r²SCAN run on monoclinic HfZrO4 (space group No. 7), V_{Hf}–H_{i} pair, polar orthorhombic phase, Hf and Zr in alternate (001) planes, charge -3, C1 symmetry, local vibrational mode: the 2nd highest of 2, a bend or wag of H across its bond to O finished: ¹⁶O → ¹⁸O isotope shift of the harmonic frequency for an O atom 0.97 Å from the defect H atom = -5.4 cm^-1